DFT results

Calculations on the reaction Hf(NMe2)4 → Hf(NMe2)3* + NMe2* (Hf(NMe2)4 = tetrakis(dimethylamido)hafnium) at a full inhibitor layer of ethanol (bound by EtOH → C2H5O* + ½ H2; 4.7 per nm²) on Cu(111) (clean surface) (surface cell area 1.48 nm², p = 10 Pa) with transition-state theory on r²SCAN+rVV10 (remark: not checked against measurements; from a constrained structure, not a true saddle; includes a rearrangement of the surface; the inhibitors move aside, over an unknown barrier; with estimated vibrations) yield a log10 of the first-order pre-exponential factor for reaction of the adsorbed species in s⁻¹ at 250 °C of 9.9 and a lg(k/s⁻¹) for the reaction starting from the adsorbed state, 250 °C of -3.0.
With transition-state theory on r²SCAN+rVV10, we obtain for the reaction [C5H7O2]* + RuCp2 → C5H5* + [C5H7O2]Ru(C5H5) (RuCp2 = bis(cyclopentadienyl)ruthenium) at a full inhibitor layer of acetylacetone (enol) (bound by Hacac + NH2* → C5H7O2* + NH3; 3.4 per nm²), less one molecule per cell, on amorphous Si3N4 surface with 4.3 NH2 nm⁻² and 4.3 NH nm⁻² (surface cell area 1.16 nm², p = 10 Pa) (remark: not checked against measurements; from a constrained structure, not a true saddle; its edge-sharing tetrahedra may be unusually reactive; one patch of a glass that a learned potential made; the slab has a lower form; with estimated vibrations) a log10 of the first-order pre-exponential factor for reaction of the adsorbed species in s⁻¹ at 250 °C of 11.8 and a lg(k/s⁻¹) for the reaction starting from the adsorbed state, 250 °C of -43.2.
Calculations on the reaction HfCp(NMe2)3 → Hf(C5H5)(NMe2)2* + NMe2* (HfCp(NMe2)3 = (cyclopentadienyl)tris(dimethylamido)hafnium) at a full inhibitor layer of HCOOH (bound by HCOOH → CHO2* + ½ H2; 7.6 per nm²), less one molecule per cell, on Ru(0001) (clean surface) (surface cell area 1.57 nm², p = 10 Pa) with transition-state theory on r²SCAN+rVV10 (remark: not checked against measurements; an unconfirmed saddle; the inhibitors move aside, over an unknown barrier; with estimated vibrations) yield a log10 of the first-order pre-exponential factor for reaction of the adsorbed species in s⁻¹ at 250 °C of 8.4 and a lg(k/s⁻¹) for the reaction starting from the adsorbed state, 250 °C of -9.7.
Calculations on the reaction Ru(C6H6)(chd) → Ru(C6H6)* + chd (Ru(C6H6)(chd) = (benzene)(1,3-cyclohexadiene)ruthenium) at a full inhibitor layer of bis(dimethylamino)dimethylsilane (bound by SiMe2(NMe2)2 + H* → SiC4H12N* + C2H7N; 2.1 per nm²) on OH-terminated amorphous SiO2 (4.1 OH nm⁻²) (surface cell area 1.45 nm², p = 10 Pa) with transition-state theory on r²SCAN+rVV10 (remark: not checked against measurements; from a constrained structure, not a true saddle; includes a rearrangement of the surface; one patch of a glass that a learned potential made; the constraint may raise the top; the products lie above the transition state; the slab has a lower form; with estimated vibrations) yield a log10 of the first-order pre-exponential factor for reaction of the adsorbed species in s⁻¹ at 250 °C of 12.8 and a lg(k/s⁻¹) for the reaction starting from the adsorbed state, 250 °C of -21.3.